Calculated properties

Si₅C₃ in #156, (112̄0) surface, 6.3 Å film by PBEsol -> surface energy 1.57 J/m^2
GaIn₂PSb₂ in #119, (100) surface, 8.7 Å film by PBEsol -> surface energy 0.50 J/m^2
Ru₃Cr in #194, (0001) surface, 4.2 Å film by WC (remark: doubtful: it includes the strain energy of another functional's geometry) -> surface energy 2.80 J/m^2
TaSmNaKO₅ in #129, (100) surface, 8.5 Å film by PBEsol -> surface energy 0.76 J/m^2